First-principles data

Formula; Symmetry; Method; Mean atomic volume [Å³/atom]
monoclinic Tl2PbI3Cl; Cm, monoclinic; AM05; 44.6
rhombohedral GaAlNP; R3m, rhombohedral; DFT-PBEsol; 15.4
trigonal Hf2S2SeTe; P3m1, trigonal; rVV10; 25.4
orthorhombic BeCdSe2; Pmn21, orthorhombic; BLYP; 23.9